Simulation summary

Formula & Space group & Case & Functional & Remark & Result \\
\hline
TiO2-II & Pbcn & +1.5% biaxial strain in the (010) plane & PET-MAD-S 1.6 (machine-learned potential) & - & energy relative to the unstrained cell 5.273 meV/atom; mean in-plane stress, positive in tension 5.553 GPa \\
monoclinic SnPtS4 & P2/m & -1% equibiaxial strain in (100) & DFT-LDA & doubtful: it includes the strain energy of another functional's geometry & energy relative to the unstrained cell -0.614 meV/atom \\
monoclinic Pd2NiPtGe4 & Pm & -3% equibiaxial strain in (100) & SevenNet-l3i5 (machine-learned potential) & - & energy relative to the unstrained cell 8.977 meV/atom; mean in-plane stress, positive in tension -2.844 GPa \\
hexagonal Ni6GaSn & P-6m2 & +1.2% equibiaxial strain in (0001) & DFT-LDA & - & energy relative to the unstrained cell 3.365 meV/atom; mean in-plane stress, positive in tension 4.120 GPa \\
NbP & I41md & -4.5% biaxial strain in the (100) plane & DFT (PBE) & - & energy relative to the unstrained cell 65.27 meV/atom; mean in-plane stress, positive in tension -15.12 GPa \\
monoclinic Hf3CN2 & P2/m & +3% (100) biaxial strain, out-of-plane dimension fixed & PET-OMAD-S (machine-learned potential) & - & energy relative to the unstrained cell 36.17 meV/atom; mean in-plane stress, positive in tension 15.63 GPa \\
trigonal CdZnTe2 & P3m1 & +1.5% [11-20] uniaxial strain, lateral dimensions fixed & PET-MAD-S 1.6 (machine-learned potential) & - & energy relative to the unstrained cell 1.267 meV/atom; uniaxial stress, positive in tension 0.874 GPa \\
Au3Cu3Sn5Bi & P3m1 & +2.4% biaxial strain in the (0001) plane & PET-OMAD-S (machine-learned potential) & - & energy relative to the unstrained cell 9.714 meV/atom; mean in-plane stress, positive in tension 3.017 GPa \\
monoclinic CdHg2S3 & Cm & -2% equibiaxial strain in (100) & PBEsol+D3(BJ) & - & energy relative to the unstrained cell 5.555 meV/atom; mean in-plane stress, positive in tension -1.794 GPa \\
orthorhombic WMoSi4 & Cmmm & +3% equibiaxial strain in (100) & PET-OMAD-S (machine-learned potential) & - & energy relative to the unstrained cell 35.85 meV/atom; mean in-plane stress, positive in tension 13.45 GPa \\
Al8As7Sb & Pm & +2% biaxial strain in the (001) plane & PET-OMat-S (machine-learned potential) & - & energy relative to the unstrained cell 7.144 meV/atom; mean in-plane stress, positive in tension 2.288 GPa \\
hexagonal TiPdGe & P-62m & -1.5% equibiaxial strain in (0001) & SevenNet-0 (machine-learned potential) & - & energy relative to the unstrained cell 2.413 meV/atom; mean in-plane stress, positive in tension -1.711 GPa \\
high quartz (SiO2) & - & -1.5% equibiaxial strain in (11-20) & non-SCC DFTB (tight binding) & - & energy relative to the unstrained cell 3.936 meV/atom; mean in-plane stress, positive in tension -3.221 GPa \\
rhombohedral LiSbS2 & R-3m & +2% [11-20] uniaxial strain, lateral dimensions fixed & DFT (PBEsol) & - & energy relative to the unstrained cell 2.273 meV/atom; uniaxial stress, positive in tension 2.022 GPa \\
D022 NbAl3 & - & +2.25% (001) biaxial strain, out-of-plane dimension fixed & MACE-MPA-0 (machine-learned potential) & - & energy relative to the unstrained cell 18.95 meV/atom; mean in-plane stress, positive in tension 8.242 GPa \\
hexagonal CdS & P63mc & +1.5% [0001] uniaxial strain & MACE-MPA-0 (machine-learned potential) & - & energy relative to the unstrained cell 1.173 meV/atom; uniaxial stress, positive in tension 0.963 GPa \\
tetragonal AgI & - & +3% (001) biaxial strain, out-of-plane dimension fixed & PBE+D3 & - & energy relative to the unstrained cell 6.040 meV/atom; mean in-plane stress, positive in tension 0.914 GPa \\
cubic Ba2SnTiO6 & Fm-3m & -1% [001] uniaxial strain & MACE-MPA-0 (machine-learned potential) & - & energy relative to the unstrained cell 0.935 meV/atom; uniaxial stress, positive in tension -2.210 GPa \\
monoclinic Ge3Si13 & Pm & -0.75% equibiaxial strain in (001) & PET-OMat-S (machine-learned potential) & - & energy relative to the unstrained cell 1.448 meV/atom; mean in-plane stress, positive in tension -1.500 GPa \\
HfNi2Si2 & I4/mmm & +1% uniaxial strain along [001] & MACE-MPA-0 (machine-learned potential) & - & energy relative to the unstrained cell 0.662 meV/atom; uniaxial stress, positive in tension 1.548 GPa \\
orthorhombic CaCl2 & Pnnm & -2% equibiaxial strain in (100) & MACE-MPA-0 (machine-learned potential) & doubtful & energy relative to the unstrained cell 1.917 meV/atom; mean in-plane stress, positive in tension -0.531 GPa \\
2H-CuInO2 & - & -0.8% equibiaxial strain in (11-20) & DFT (PBE) & - & energy relative to the unstrained cell 1.524 meV/atom; mean in-plane stress, positive in tension -1.996 GPa \\
Cs2CdSe2O6 & R-3m & +0.75% biaxial strain in the (10-10) plane & DFT-LDA & - & energy relative to the unstrained cell 0.375 meV/atom; mean in-plane stress, positive in tension 0.624 GPa \\
rock-salt ScS & Fm-3m & -0.75% equibiaxial strain in (110) & PET-OMAD-S (machine-learned potential) & - & energy relative to the unstrained cell 1.178 meV/atom; mean in-plane stress, positive in tension -1.501 GPa \\
CdCoO2 & P-4m2 & +1% uniaxial strain along [110] & MACE-MPA-0 (machine-learned potential) & - & energy relative to the unstrained cell 0.172 meV/atom; uniaxial stress, positive in tension 0.391 GPa \\
tetragonal MgTaNbO6 & P-421m & -0.8% [001] uniaxial strain & MACE-MPA-0 (machine-learned potential) & - & energy relative to the unstrained cell 0.750 meV/atom; uniaxial stress, positive in tension -2.545 GPa \\
monoclinic SnSi4C5 & Cm & +1% [010] uniaxial strain & r2SCAN meta-GGA & - & energy relative to the unstrained cell 1.590 meV/atom; uniaxial stress, positive in tension 4.271 GPa \\
Ge5SiN8 & R-3m & -1% biaxial strain in the (10-10) plane & DFT (PBEsol) & - & energy relative to the unstrained cell 3.641 meV/atom; mean in-plane stress, positive in tension -5.866 GPa \\
BiSb3Se4Te2 & - & 2D sheet, ε_biax = +1.6% in plane & DFT (PBE) & - & energy relative to the unstrained cell 3.380 meV/atom; mean in-plane stress, positive in tension 1.085 N/m \\
tetragonal Mn3Co3Pt2 & P4mm & +2% equibiaxial strain in (001) & MACE-MPA-0 (machine-learned potential) & not the ground state & energy relative to the unstrained cell 5.508 meV/atom; mean in-plane stress, positive in tension 3.178 GPa \\
CuO & - & 2D sheet, -1.2% in-plane uniaxial strain perpendicular to the shortest lattice vector & DFT (PBEsol) & doubtful & energy relative to the unstrained cell 1.181 meV/atom \\
wurtzite-derived ZnSiN2 & - & +1.5% [100] uniaxial strain & MACE-MPA-0+D3(BJ) (machine-learned potential) & - & energy relative to the unstrained cell 2.121 meV/atom; uniaxial stress, positive in tension 4.382 GPa \\